First-principles data

formula	symmetry	theory	remark	formation energy from the elements [eV atom⁻¹]
TiCuZnAl	F-43m, #216	r2SCAN	-	-0.23
BaMn2PbGe	Cmcm	PBEsol	not the ground state	-0.04
ZnHg4SSeTe3	Cm	AM05	doubtful: it includes the strain energy of another functional's geometry	-0.23
CaZnGa3	I-4m2, #119	HSE06	doubtful: it includes the strain energy of another functional's geometry	-0.39